{"formula": "alpha-quartz SiO2", "sg": "P3221", "case": "C on Si's site next to interstitial Cu, charge +2, spin 1/2, about C1 symmetry, nucleus: O with 2 Si at 1.63 to 1.65 Å, 2.41 Å from the atom with the most spin", "xc": "HSE06", "isotropic ¹⁷O hyperfine coupling a [MHz]": -14.9, "axial ¹⁷O hyperfine coupling b (A∥ = a + 2b) [MHz]": -4.94, "quadrupole coupling eQVzz/h of ¹⁷O [MHz]": -4.70, "field-gradient asymmetry η": 0.62, "net spin on the atom (in its Voronoi cell) [electrons]": 0.025, "net s spin on the atom (in its PAW sphere) [electrons]": 0.002}
{"formula": "monoclinic hafnium oxide", "case": "complex of the H interstitial and the H interstitial, charge -1, spin 1/2, about Ci symmetry, nucleus: O with 4 Hf at 2.13 to 2.24 Å, 4.08 Å from the atom with the most spin, mean of 2 alike", "xc": "r²SCAN on HSE06 geometries", "remark": "this charge is never the stable one; in a test radical the isotropic part was over 25% off the all-electron value", "isotropic ¹⁷O hyperfine coupling a [MHz]": -3.69, "axial ¹⁷O hyperfine coupling b (A∥ = a + 2b) [MHz]": -0.78}
{"formula": "IGZO (InGaZnO4)", "sg": "P2/m", "case": "Pt substituting for Ga, Ga and Zn ordered in rows, charge 0, spin 1/2, about Cs symmetry, nucleus: O with 2 Ga at 1.88 to 2.15 Å and 2 Zn at 1.99 Å, 3.61 Å from the atom with the most spin", "xc": "DD-PBE0 on HSE06 geometries", "isotropic ¹⁷O hyperfine coupling a [MHz]": -8.62, "axial ¹⁷O hyperfine coupling b (A∥ = a + 2b) [MHz]": -1.35, "net spin on the atom (in its Voronoi cell) [electrons]": 0.010}
{"formula": "alpha-alumina", "case": "Al self-interstitial, charge 0, spin 1/2, about C3 symmetry, nucleus: O with 4 Al at 1.83 to 2.02 Å, 3.67 Å from the atom with the most spin, mean of 3 alike", "xc": "r²SCAN on HSE06 geometries", "remark": "the state is in doubt; in a test radical the isotropic part was over 25% off the all-electron value", "isotropic ¹⁷O hyperfine coupling a [MHz]": -4.83, "axial ¹⁷O hyperfine coupling b (A∥ = a + 2b) [MHz]": -0.41}